r²SCAN run on monoclinic Sn2Cd3Ni6 [C2/m] finished: calculated E_gap = 0.0 eV
r²SCAN run on tetragonal PbTaHf [P4/nmm] finished: E_f = 0.0 eV per atom
r²SCAN run on cubic Al3Au2Si [Pn-3m] finished: magnetic moment = 0.0 Bohr magnetons per atom
HSE run on orthorhombic MgBa2O3 [Immm] finished: calculated direct band gap = 3.06 eV
r²SCAN run on rhombohedral Hf8C5(0001) surface [R-3m] finished: surface energy σ = 2.5 J/m²
r2SCAN0 run on tetragonal BeMg15O16 [P42/mmc] finished: mean atomic volume = 9 Å³ per atom
r²SCAN run on Nb49Ge15 [P1], no spin finished: mean atomic volume = 18 Å³ per atom
r²SCAN run on tetragonal Pt3Ni2 [I4/mmm] finished: shear modulus G = 99 GPa, elastic modulus (E) = 261 GPa